First-principles data

CuHg₂AlTe₄ (I4̄2m) was studied in MACE-MPA-0 (machine-learned potential), where its bulk modulus equals 40 GPa. Ta2RuAl3 (R-3m) was studied in PET-OMAD-S (machine-learned potential), where its bulk modulus equals 177 GPa. ordered NiAl₀.₇₅In₁.₂₅ (P4̄3m) was studied in MACE-MPA-0 (machine-learned potential), where its bulk modulus equals 80 GPa. Within DFT-PBEsol, Rb₂PbAs₂ (Ibam) is found to have a bulk modulus of 18 GPa. Within DFT-r2SCAN, Al₃Ga₃P₄As₂ (P3m1) is found to have a bulk modulus of 85 GPa. Within DFT-PBEsol, Ca₂MgCo₂ (Immm) is found to have a bulk modulus of 56 GPa. YCuSnSeS₂ (Cc) was studied in DFT-PBEsol, where its bulk modulus equals 42 GPa. copper monoxide (P4₂/mmc) was studied in DFT-r2SCAN, where its bulk modulus equals 163 GPa.